(2×1) phase of Cl-covered Si(001), neutral Ge atom on Si's site, 2.36 nm² surface cell | ωB97M-V//r2SCAN+rVV10 (remark: r2SCAN+rVV10 missed its lab check) | E_seg, 9th → 6th layer (negative if favorable) 0.00 eV